{"compound": "BaMgAg2Ga", "space_group": "No. 44", "method": "r2SCAN meta-GGA", "gallium 4p occupation number per atom": 3.1, "gallium 4p band centre (filled states only, Fermi level at zero) [eV]": -1.82}
{"compound": "PaRhSbH", "space_group": "No. 156", "method": "r2SCAN shifted to the HSE06 gap + SOC", "computed absorption edge offset above E_g [eV]": 0.24, "direct absorption edge (α = 10 μm⁻¹) [eV]": 0.77, "direct-transition absorption coefficient α(589 nm) [per μm]": 61, "photovoltaic efficiency limit of a 0.5 μm film from direct optical transitions [%]": 8.3}
{"compound": "Pd8AlGe2", "space_group": "No. 71", "method": "r2SCAN meta-GGA", "Fermi-level density of states [per eV per atom]": 0.29}
{"compound": "RbSnH3", "space_group": "No. 62", "method": "r2SCAN meta-GGA", "effective electron mass in the c direction [m0]": 0.65, "electron effective mass along b [m0]": 0.75, "effective mass of electrons along the crystallographic a axis [m0]": 1.2}
{"compound": "Ti2IrPd2PtAl2", "space_group": "No. 115", "method": "r2SCAN meta-GGA", "unscreened intraband plasma energy [eV]": 3.83, "minimum principal-axis bare plasma energy ħω_p,min [eV]": 3.51, "lowest plasmon energy ħω_pl [eV]": 16.92, "solar absorptivity of the opaque material [%]": 48, "luminous transmittance of a 10 nm thick film [%]": 35, "spectral width of the indefinite-permittivity range [eV]": 0.00}
{"compound": "GdIn3", "space_group": "No. 221", "method": "r2SCAN meta-GGA", "unscreened plasma frequency [eV]": 5.49, "√⟨v_F²⟩ [×10⁵ m/s]": 7.83, "figure of merit ρ_0λ [×10⁻¹⁶ Ω m²]": 13.7}
{"compound": "Nb2WSe4S2", "space_group": "P3m1", "method": "HSE06 hybrid DFT", "computed minimum direct band gap [eV]": 0.31}
{"compound": "Rb5AuAs2", "space_group": "No. 194", "method": "r2SCAN+rVV10", "arsenic 4p occupation number per atom": 4.6, "occupied As 4p band centre relative to the VBM [eV]": -1.04}